First-principles data

intermetallic ErAuCu$_4$ (F-43m), Lu at the Er position, site fraction 1/4 by MACE-MPA-0 (machine-learned potential) -> ΔE$_{sub}$ 0.0 eV
Hf3IrAu2Al3 (P-62m), (10-10) surface, 5.8 Å film by PBEsol -> D(E) averaged from about 0.2 eV below to about 0.2 eV above E$_F$ 0.798 states/eV per atom
Pt$_2$Se$_3$Te (P2$_1$/m) by r²SCAN+D3(BJ) -> cell volume per atom 22 Å^3/atom
GeS2 (Fdd2), Si substituting for Ge (site 1 of 2), 1 in 12 by LDA (remark: doubtful: it includes the strain energy of another functional's geometry) -> ΔE$_{sub}$ -1.0 eV
intermetallic AuInBi (R-3m) by PBEsol (remark: without LO-TO splitting) -> maximum zone-center phonon frequency (no LO-TO splitting) 143 cm-1
intermetallic Ag$_2$In$_3$Bi (Fmm2) by PBEsol -> lowest Γ-point phonon frequency excluding acoustic modes (imaginary reported as negative) 47.16 cm-1
TiNbW2N4 (Amm2) by r2SCAN -> D(E) averaged from about 0.4 eV below to about 0.4 eV above E$_F$ 0.273 states/eV per atom
GaInSeTe (P6$_3$mc) by PET-MAD-S 1.6+D3(BJ) (machine-learned potential) -> lowest Γ-point phonon frequency excluding acoustic modes (imaginary reported as negative) 17.76 cm-1
intermetallic TiCo$_3$ (I4/mmm) by WC -> D(E) averaged from about 0.2 eV below to about 0.2 eV above E$_F$ 1.269 states/eV per atom, Fermi velocity averaged over the Fermi surface 2.228 10⁵ m/s, spin polarisation in the vicinity of the Fermi level -60.44 %, maximum local spin moment 1.122 Bohr magnetons
intermetallic Hf$_2$Ti$_2$Al$_3$ (Cmmm), Sc at the Hf position, site fraction 1/8 by PBEsol -> ΔE$_{sub}$ 0.3 eV
FeIr2Rh (Pmm2), neutral Ir vacancy (next to 2 Fe, 6 Ir and 4 Rh), 32-atom cell by PBEsol (remark: not the ground state) -> average outward breathing displacement of the defect's nearest neighbours -0.030 Å, largest host-atom relaxation distance 0.057 Å
intermetallic Ir$_7$Ga (Fm-3m), Al at the Ga position, site fraction 1/4 by LDA -> D(E) averaged from about 0.4 eV below to about 0.4 eV above E$_F$ 0.814 states/eV per atom